Formula	Space group	System	Method	Remark	Result
CaNiAsN	P4/nmm	(100) surface, 3.7 Å film	HSE	-	calculated bandgap 0.31 eV
cubic Fe2Rh6B (111) surface	Fm-3m, #225	thickness t = 8.9 Å	r²SCAN	-	total magnetic moment per atom 0.94 μB per atom
trigonal molybdenum phosphide	P3m1, #156	substitutional Bi on the Mo site, 1-in-18 replacement	SCAN	doubtful: it includes the strain energy of another functional's geometry	substitution energy E_sub 6.32 eV
monoclinic Rb2HOCl	P21/m, #11	-	r²SCAN	-	cell volume per atom 24.1 Å^3/atom